Calculated properties

When the potassium silver chloride KAgCl₂ [P4̄m2] is calculated with HSE06, the computed direct band gap is 3.052 eV.
We ran HSE06 on Sr₂Ca₂Pb₂P₂BiSb [Cm] and found that its computed direct band gap is 0.874 eV.